r2SCAN molecular dynamics run on SiC (carborundum) in F-43m, C primary knock-on atom (PKA), 22.6 eV PKA bonded to 4 Si, 184-atom supercell, 0 K, recoil along [1 0.08 0.09], 55° from the direction to a bonded neighbor, impact parameter 0.5 Å relative to the C atom 4.3 Å ahead, single trajectory finished: kinetic energy of the struck atom (at 270.63 fs) = 0.16 eV
r2SCAN molecular dynamics run on MoS₂ (moly disulfide), S primary knock-on atom (PKA), 2H phase, one run with a 8.29 eV PKA bonded to 3 Mo atoms, 150-atom cell at 0 K, r2SCAN+rVV10 lattice constants, PKA launched ~3° off [000-1] and 128° from the vector to a bonded neighbour, aimed 0.2 Å wide of the Mo atom 4.7 Å in front finished: kinetic energy of the struck atom (at 39.35 fs) = 0.66 eV, kinetic energy of the struck atom (at 60.58 fs) = 0.13 eV, kinetic energy of the struck atom (at 87.12 fs) = 0.38 eV, kinetic energy of the struck atom (at 134.9 fs) = 0.09 eV, kinetic energy of the struck atom (at 198.6 fs) = 0.02 eV, kinetic energy of the struck atom (at 294.15 fs) = 0.17 eV
r2SCAN molecular dynamics run on Al₂O₃ (aluminum(III) oxide), O primary knock-on atom (PKA), corundum, PKA CN = 4 (Al), N = 190 atoms, T = 0 K, impulse ~3° off [0001] and 49° off a PKA→ligand vector, impact parameter b = 0.3 Å for the O atom 4.3 Å ahead, one MD run with E_PKA = 35.7 eV finished: kinetic energy of the struck atom (at 28.11 fs) = 3.04 eV, kinetic energy of the struck atom (at 41.17 fs) = 0.81 eV, kinetic energy of the struck atom (at 63.27 fs) = 0.03 eV, kinetic energy of the struck atom (at 94.27 fs) = 0.27 eV, kinetic energy of the struck atom (at 141.71 fs) = 0.46 eV, kinetic energy of the struck atom (at 209.09 fs) = 0.02 eV
r2SCAN molecular dynamics run on MgO in Fm-3m, recoiling O atom, bonded to 6 Mg, 184-atom cell at 0 K, kicked along [-0.38 0.53 1], 33° from pointing at a bonded neighbour, on a line that passes 1.1 Å from the Mg atom 1.8 Å ahead, one trajectory after a recoil of 35.7 eV finished: kinetic energy of the struck atom (at 28.38 fs) = 2.30 eV, kinetic energy of the struck atom (at 42.57 fs) = 0.98 eV, kinetic energy of the struck atom (at 62.66 fs) = 0.53 eV, kinetic energy of the struck atom (at 93.98 fs) = 1.00 eV, kinetic energy of the struck atom (at 140.87 fs) = 0.63 eV, kinetic energy of the struck atom (at 209.51 fs) = 0.14 eV
r2SCAN molecular dynamics run on Si3N4, recoiling Si atom, β-Si3N4 structure, bonded to 4 N, 182-atom cell at 0 K, kicked about 3° off [-1010], 55° from pointing at a bonded neighbour, on a line that passes 0.9 Å from the N atom 3.2 Å ahead, one trajectory after a recoil of 74 eV finished: kinetic energy of the struck atom (at 3.5 fs) = 66.01 eV, kinetic energy of the struck atom (at 5.05 fs) = 61.73 eV, kinetic energy of the struck atom (at 7.2 fs) = 55.82 eV, kinetic energy of the struck atom (at 11.25 fs) = 32.81 eV, kinetic energy of the struck atom (at 16.58 fs) = 19.67 eV, kinetic energy of the struck atom (at 24.35 fs) = 15.09 eV
r2SCAN molecular dynamics run on HfO₂ (hafnium(IV) oxide), Hf primary knock-on atom (PKA), monoclinic baddeleyite structure, axes a < b < c, β = 99°, bonded to 7 O, 192-atom cell at 0 K, kicked about 3° off [100], 33° from pointing at a bonded neighbour, on a line that passes 1.1 Å from the O atom 1.7 Å ahead, one trajectory after a recoil of 14.3 eV (remark: may be off, as a trajectory didn't conserve energy well) finished: kinetic energy of the struck atom (at 8.04 fs) = 13.00 eV, kinetic energy of the struck atom (at 14.18 fs) = 10.57 eV, kinetic energy of the struck atom (at 21.07 fs) = 7.99 eV, kinetic energy of the struck atom (at 28.29 fs) = 5.98 eV, kinetic energy of the struck atom (at 43.29 fs) = 2.87 eV, kinetic energy of the struck atom (at 62.04 fs) = 1.74 eV
r2SCAN molecular dynamics run on Ge (germanium) in Fd-3m, Ge primary knock-on atom (PKA), PKA coordinated by 4 Ge, 144-atom supercell, 0 K, recoil direction [-1 -0.48 0.9], 16° from the direction to a bonded neighbor, impact parameter 0.7 Å with the Ge atom 2.4 Å ahead, single trajectory, PKA energy 13.1 eV finished: kinetic energy of the struck atom (at 59.84 fs) = 1.06 eV, kinetic energy of the struck atom (at 91.49 fs) = 0.32 eV, kinetic energy of the struck atom (at 134.33 fs) = 0.05 eV, kinetic energy of the struck atom (at 201.83 fs) = 0.27 eV, kinetic energy of the struck atom (at 301.31 fs) = 0.57 eV, kinetic energy of the struck atom (at 443.45 fs) = 0.03 eV
r2SCAN molecular dynamics run on C (carbon) in Fd-3m, C primary knock-on atom (PKA), PKA bonded to 4 C, 184-atom supercell, T = 0 K, recoil about 3° off [-1-1-1] and 69° from the direction to a bonded neighbor, impact parameter 0.2 Å with the C atom 4.6 Å ahead, single trajectory at a PKA energy of 32.6 eV finished: kinetic energy of the struck atom (at 25.31 fs) = 1.19 eV, kinetic energy of the struck atom (at 36.91 fs) = 0.90 eV, kinetic energy of the struck atom (at 53.29 fs) = 1.07 eV, kinetic energy of the struck atom (at 80.24 fs) = 0.33 eV, kinetic energy of the struck atom (at 120.02 fs) = 0.08 eV, kinetic energy of the struck atom (at 181.35 fs) = 0.02 eV
r2SCAN molecular dynamics run on SiO₂ (silicon(IV) oxide), O primary knock-on atom (PKA), 180-atom α-quartz-type supercell at 0 K, 18.8 eV transferred to a primary knock-on atom with 2 bonded Si neighbors, impulse approx. 3° from antiparallel to a PKA→Si bond and 43° from the direction toward a bonded neighbor, polar angle 109° from c, Si atom at forward distance 1.2 Å and perpendicular distance 1.1 Å, individual trajectory finished: kinetic energy of the struck atom (at 29.12 fs) = 1.35 eV, kinetic energy of the struck atom (at 41.32 fs) = 0.35 eV, kinetic energy of the struck atom (at 62.85 fs) = 0.76 eV, kinetic energy of the struck atom (at 94.82 fs) = 0.08 eV, kinetic energy of the struck atom (at 141.58 fs) = 0.19 eV, kinetic energy of the struck atom (at 211.02 fs) = 0.01 eV
r2SCAN molecular dynamics run on GaAs (gallium monoarsenide) in F-43m, As primary knock-on atom (PKA), PKA bonded to 4 Ga, 144-atom supercell, T = 0 K, recoil about 3° off [111] and 68° from the direction to a bonded neighbor, impact parameter 2.1 Å with the Ga atom 4.2 Å ahead, single trajectory at a PKA energy of 11.9 eV finished: kinetic energy of the struck atom (at 7.1 fs) = 11.29 eV, kinetic energy of the struck atom (at 9.18 fs) = 10.98 eV, kinetic energy of the struck atom (at 13.44 fs) = 10.34 eV, kinetic energy of the struck atom (at 17.84 fs) = 9.73 eV, kinetic energy of the struck atom (at 27.03 fs) = 8.59 eV, kinetic energy of the struck atom (at 39.6 fs) = 6.35 eV
r2SCAN molecular dynamics run on Si (elemental silicon) in Fd-3m, Si primary knock-on atom (PKA), PKA coordinated by 4 Si, 144-atom supercell, 0 K, recoil direction [0.84 -0.49 -1], 15° from the direction to a bonded neighbor, impact parameter 0.6 Å with the Si atom 2.3 Å ahead, single trajectory, PKA energy 14.3 eV finished: kinetic energy of the struck atom (at 36.8 fs) = 0.92 eV, kinetic energy of the struck atom (at 56.94 fs) = 0.20 eV, kinetic energy of the struck atom (at 84.88 fs) = 0.04 eV
r2SCAN molecular dynamics run on SiGe in F-43m, Si primary knock-on atom (PKA), PKA bonded to 4 Ge, 144-atom supercell, T = 0 K, recoil about 3° off [111] and 3° from the direction to a bonded neighbor, impact parameter 0.1 Å with the Ge atom 2.4 Å ahead, single trajectory at a PKA energy of 15.7 eV finished: kinetic energy of the struck atom (at 3.27 fs) = 14.67 eV, kinetic energy of the struck atom (at 5.55 fs) = 12.17 eV, kinetic energy of the struck atom (at 8.13 fs) = 7.16 eV, kinetic energy of the struck atom (at 11.54 fs) = 0.79 eV, kinetic energy of the struck atom (at 17.3 fs) = 2.65 eV, kinetic energy of the struck atom (at 25.75 fs) = 5.04 eV